{"compound": "Li2PbSn", "space_group": "P4/mmm", "system": "-1.5% uniaxial strain along [110]", "method": "DFT (PBE)", "uniaxial stress, positive in tension [GPa]": -0.666}
{"compound": "ordered Hf₀.₅Ti₀.₅O₂", "space_group": "P2₁", "system": "+3% uniaxial strain along [001], other dimensions held", "method": "r2SCAN meta-GGA", "uniaxial stress, positive in tension [GPa]": 8.904}